Computed values

When the reaction of TiF4 with Si2H6 to form Ti(SiH3)F3 and SiH3F in the gas phase is calculated with CCSD(T)//ωB97X-D3(BJ) (remark: not checked against measurements), the enthalpy of reaction at 298 K is 60.3 kJ mol⁻¹. We ran CCSD(T)//PBE0-D3(BJ) on the gas-phase reaction Ge(Me-amd)2 + H2O → Ge(OH)(Me-amd) + HMe-amd (Me-amd: N,N'-dimethylacetamidinato) (remark: not checked against measurements) and found that its reaction enthalpy at 298 K is -10.4 kJ mol⁻¹. When the protolysis reaction TiBr4(g) + HN(CH3)2(g) → Ti(N(CH3)2)Br3(g) + HBr(g) is calculated with r²SCAN-D4//ωB97X-D3(BJ) (remark: the same calculation in ωB97M-V missed its lab check on transition metals' reaction enthalpies), the enthalpy of reaction at 298 K is 31.6 kJ mol⁻¹. When the gas-phase reaction CH3C(CH2)NC(CH3)NCCH2 → CH3C(CH2)NCCH3 + CH2CN is calculated with r²SCAN-D4//PBE0-D3(BJ) (remark: not checked against measurements), the reaction enthalpy at 298 K is 223.3 kJ mol⁻¹. When the gas-phase reaction HiPr-amd → CH3CH(CH3)NHC(CH3)NH + CH3CHCH2 (HiPr-amd: N,N'-diisopropylacetamidine) is calculated with RPBE//PBE0-D3(BJ) (remark: not checked against measurements), the reaction enthalpy at 298 K is 34.8 kJ mol⁻¹. We ran PBE0-D3(BJ)//ωB97X-D3(BJ) on the gas-phase reaction HN(CH3)2 + cyclo[OSiH2OSiH2OSiH2] → CH3N(CH3)SiH2OSiH2OSiH2OH (second reactant: a molecular model of a siloxane ring of three Si; surface modeled: silica) (remark: not checked against measurements) and found that its enthalpy of reaction at 298 K is 6.4 kJ mol⁻¹. We ran CCSD(T)//ωB97X-D3(BJ) on the reaction of MoF5 with Si2H6 to form Mo(SiH3)F4 and SiH3F in the gas phase (remark: not checked against measurements) and found that its enthalpy of reaction at 298 K is -72.0 kJ mol⁻¹. We ran ωB97M-V//PBE0-D3(BJ) on the gas-phase reaction Pd(acac)2 + HF → PdF(acac) + Hacac (acac: acetylacetonato) (remark: not checked against measurements) and found that its reaction enthalpy at 298 K is 151.0 kJ mol⁻¹, its free energy change ΔG for the reaction at 298 K, 1 bar is 128 kJ mol⁻¹, its free energy change ΔG for the reaction at 500 K, 1 bar is 111 kJ mol⁻¹ and its free energy change ΔG for the reaction at 700 K, 1 bar is 95 kJ mol⁻¹. We ran r²SCAN-D4//PBE0-D3(BJ) on the gas-phase reaction Al(NEtMe)3 → AlH(NEtMe)2 + MeN=CHMe (remark: not checked against measurements) and found that its reaction enthalpy at 298 K is 144.4 kJ mol⁻¹. We ran rev-vdW-DF2//PBE0-D3(BJ) on the gas-phase reaction Al(CH3CH(CH2)CH3)2F → Al(CH3CH(CH2)CH3)(CH3CHCH2)F + CH3 (remark: not checked against measurements) and found that its reaction enthalpy at 298 K is 308.8 kJ mol⁻¹. When the gas-phase protolysis CoCp2 + CH3OH → Co(CH3O)Cp + CpH is calculated with PW6B95-D3(BJ)//ωB97X-D3(BJ) (remark: the same calculation in ωB97M-V missed its lab check on transition metals' reaction enthalpies), the enthalpy of reaction at 298 K is 99.3 kJ mol⁻¹. We ran CCSD(T)//PBE0-D3(BJ) on the gas-phase reaction Ca(OiPr)2 → Ca(OH)(OiPr) + propene (remark: not checked against measurements) and found that its reaction enthalpy at 298 K is 60.3 kJ mol⁻¹. When the gas-phase reaction WHCl5 → WCl4 + HCl is calculated with ωB97M-V//PBE0-D3(BJ) (remark: not checked against measurements), the reaction enthalpy at 298 K is -46.9 kJ mol⁻¹, the free energy change ΔG for the reaction at 298 K, 1 bar is -91 kJ mol⁻¹, the free energy change ΔG for the reaction at 500 K, 1 bar is -120 kJ mol⁻¹ and the free energy change ΔG for the reaction at 700 K, 1 bar is -148 kJ mol⁻¹. When the gas-phase reaction WBr5 + NH3 → WBr4(NH2) + HBr is calculated with r²SCAN-D4//PBE0-D3(BJ) (remark: not checked against measurements; spin-orbit coupling is treated only roughly), the reaction enthalpy at 298 K is -7.3 kJ mol⁻¹. When the gas-phase reaction Al(N(CH3)2)I2 → Al(N(CH3)2)I + I is calculated with PBE0-D3(BJ) (remark: not checked against measurements), the reaction enthalpy at 298 K is 332.3 kJ mol⁻¹ and the reaction entropy change, ΔSr, at 298 K and 1 bar is 140 J/(mol K). We ran PBE0-D3(BJ) on the gas-phase reaction TaCl4(OEt) → TaCl4(OH) + C2H4 (remark: not checked against measurements) and found that its reaction enthalpy at 298 K is 95.2 kJ mol⁻¹ and its ΔS(298 K, 1 bar) for the reaction is 154 J/(mol K).